DFT results

## Cd4TeSe3 (space group P-43m), (100) surface, ending in half a plane of Cd over TeSe, from the bulk band edges
HSE06 results
ionization potential: 5.74 eV